r²SCAN gives CdMg$_2$S$_3$(131) surface (C2/m) an E$_{surf}$ of 0.45 J/m^2. r²SCAN+rVV10 predicts that Ba$_4$Sb$_2$Te(310) surface (I$\bar{4}$2d) has an E$_{surf}$ of 0.67 J/m^2. r²SCAN gives LuOs$_3$ReTa$_3$(10$\bar{1}$1) surface (R$\bar{3}$m) an E$_{surf}$ of 2.51 J/m^2. r²SCAN gives the (110) surface of Co3In6Te (I4/mmm) (remark: perhaps lowered by a distortion) an E$_{surf}$ of 0.74 J/m^2. r²SCAN predicts that B$_2$GaMn$_2$(041) surface (Cmmm) has an E$_{surf}$ of 1.38 J/m^2. r²SCAN+rVV10 gives the (201) surface of Lu3Pd (Pnma) (remark: perhaps lowered by a distortion) an E$_{surf}$ of 1.41 J/m^2. r²SCAN predicts that Cu$_3$Ir$_8$Li$_4$Sb$_4$Sc$_3$Sn$_6$Zr$_7$(010) surface (Cm) has an E$_{surf}$ of 1.59 J/m^2. r²SCAN+U gives the (211) surface of Sr2CoNbO6 (Fm-3m) (no spin) an E$_{surf}$ of 1.73 J/m^2. r²SCAN gives the (-111) surface of (NH4)3KSn4F12 (P1) (remark: perhaps lowered by a distortion) an E$_{surf}$ of 0.14 J/m^2. r²SCAN predicts that Ge$_3$Ir$_2$S$_3$(4$\bar{3}$$\bar{1}$1) surface (R$\bar{3}$) has an E$_{surf}$ of 1.10 J/m^2. r²SCAN predicts that O$_6$SrTa$_2$(101) surface (Pnma) has an E$_{surf}$ of 1.09 J/m^2. r²SCAN predicts that the (0001) surface of Be3AlN3 (P-31m) has an E$_{surf}$ of 0.94 J/m^2.